r2SCAN predicts that Ba1 Br6 K2 Mn1 (P-3m1, no. 164) has a mean electron mass of 1.15 m_e.
PBEsol predicts that Au1 Li5 O2 Te1 (P4/mmm, no. 123) has a mean electron mass of 0.46 m_e.
HSE06 gives Br5 Ni1 Rb2 (I4mm, no. 107) a mean electron mass of 1.72 m_e.
r2SCAN predicts that Al6 In1 N7 (R3m, no. 160) has a mean electron mass of 0.45 m_e.
mTASK gives CsKZn2P2 (P-3m1) a mean electron mass of 0.51 m_e.
PBEsol predicts that Br6 Sb1 Tl1 (C2/m, no. 12) has a mean electron mass of 0.64 m_e.
r2SCAN predicts that Ba2CaTe3 (P-3m1) has a mean electron mass of 0.38 m_e.
r2SCAN+D4 predicts that Bi2 O7 Sr2 (Imma, no. 74) has a mean electron mass of 0.30 m_e.
rVV10 gives RaAl2Br6 (R3) a mean electron mass of 1.37 m_e.
LDA gives Al2 Ca1 S4 (I422, no. 97) a mean electron mass of 0.46 m_e.
optB88-vdW+U gives Mg5 S3 Se2 (Cm, no. 8) a mean electron mass of 0.23 m_e.
rVV10 gives Sr3Bi2Se6 (R-3m) a mean electron mass of 0.21 m_e.
PBEsol gives As1 B1 Ca3 O3 (P6_3/mmc, no. 194) a mean electron mass of 0.26 m_e.
HSE06 predicts that As3 Mg2 P1 Pb2 (C2, no. 5) has a mean electron mass of 0.06 m_e.
PBEsol predicts that Ba1 O8 Sr2 V2 (R3m, no. 160) has a mean electron mass of 1.94 m_e.
r2SCAN gives As2 Cu1 Ga3 Te2 (P-4m2, no. 115) a mean electron mass of 0.04 m_e.
BLYP predicts that CdInAlSe4 (I-4) has a mean electron mass of 0.16 m_e.
r2SCAN predicts that SrHOBr (P63mc) has a mean electron mass of 0.36 m_e.
mBJ gives Bi1 Cl6 In1 (P312, no. 149) a mean electron mass of 1.92 m_e.
optB86b-vdW predicts that Mg2 Se3 Sr1 (Immm, no. 71) has a mean electron mass of 0.16 m_e.
PBEsol gives Al8 N1 P7 (P-4m2, no. 115) a mean electron mass of 0.27 m_e.
LDA gives K2HfBr6 (C2/m) (remark: doubtful) a mean electron mass of 1.55 m_e.
r2SCAN+D3(BJ)-ATM gives Bi2 O6 Ti1 Zn1 (R3, no. 146) a mean electron mass of 1.39 m_e.
HSE06 predicts that Bi1 In1 Na2 S4 (P2/m, no. 10) has a mean electron mass of 0.26 m_e.
r2SCAN predicts that Rb1 Te4 Tl1 Y2 (P-6m2, no. 187) has a mean electron mass of 0.57 m_e.
TASK gives Ba2 Pb1 S3 (P-3m1, no. 164) a mean electron mass of 0.52 m_e.
optB88-vdW predicts that As2 Ba1 Ca1 Li2 (P-3m1, no. 164) has a mean electron mass of 0.42 m_e.
PBEsol gives Cl6 Cs1 Ga1 In1 K1 (R3, no. 146) a mean electron mass of 0.38 m_e.
r2SCAN+rVV10 gives Cl2 O2 Sr2 Zn1 (I4/mmm, no. 139) a mean electron mass of 0.40 m_e.
WC gives Mg2Cd2STe3 (Cm) a mean electron mass of 0.14 m_e.
rSCAN predicts that Cd1 H6 Pt1 (R-3, no. 148) has a mean electron mass of 0.34 m_e.
LDA predicts that As2 Br1 Ca4 I1 (R-3m, no. 166) has a mean electron mass of 0.39 m_e.